Crystal  Case  Method  Remark  Result
dissociation of adsorbed CH3CH(CH3)OH into adsorbed CH3CH(CH3)O and H on F-precovered Ir(111) (11.6 F atoms per nm²)  cell cross-section 1.03 nm^2  harmonic transition-state theory on RPBE//rev-vdW-DF2  may be too fast, as any rise to the separated fragments isn't counted  base-10 logarithm of the forward reaction rate constant in s⁻¹ at 200 °C -1.2; base-10 logarithm of the forward reaction rate constant in s⁻¹ at 300 °C 1.2; base-10 logarithm of the forward reaction rate constant in s⁻¹ at 400 °C 3.0
CH3OH(ads) → CH2OH(ads) + H(ads) on Ru(10-15) at a PhEt precoverage of 1.8 nm⁻²  1.69 nm² cell, PhEt: ethylbenzene  harmonic transition-state theory on optB88-vdW//rev-vdW-DF2  the same calculation in rev-vdW-DF2 missed its lab check on clean surfaces' barriers  base-10 logarithm of the forward reaction rate constant in s⁻¹ at 200 °C 7.1; base-10 logarithm of the forward reaction rate constant in s⁻¹ at 300 °C 8.0; base-10 logarithm of the forward reaction rate constant in s⁻¹ at 400 °C 8.6; log10 kb (s⁻¹ per site, unit coverages) at 300 °C 4.8
reaction TaBr* + H* → Ta* + HBr* on N-terminated ε-TaN(10-11)  -  harmonic transition-state theory on rev-vdW-DF2  this method missed its lab check on barriers; a much lower path may exist; no saddle, and the path may rise further  log₁₀(k1/s⁻¹), forward step, per site with θ = 1 for each adsorbed reactant, T = 200 °C -29.1; log₁₀(k1/s⁻¹), forward step, per site with θ = 1 for each adsorbed reactant, T = 300 °C -21.5; log₁₀(k1/s⁻¹), forward step, per site with θ = 1 for each adsorbed reactant, T = 400 °C -16.1; log10 kb (s⁻¹ per site, unit coverages) at 300 °C 5.1
CH2C(CH)CH2 + O → CH2C(C)CH2 + OH reaction with all species adsorbed on Mo(111)  -  harmonic transition-state theory on optB88-vdW//rev-vdW-DF2  the same calculation in rev-vdW-DF2 missed its lab check on barriers  log₁₀(k1/s⁻¹), forward step, per site with θ = 1 for each adsorbed reactant, T = 200 °C 4.4; log₁₀(k1/s⁻¹), forward step, per site with θ = 1 for each adsorbed reactant, T = 300 °C 6.0; log₁₀(k1/s⁻¹), forward step, per site with θ = 1 for each adsorbed reactant, T = 400 °C 7.0; log10 kb (s⁻¹ per site, unit coverages) at 300 °C 7.1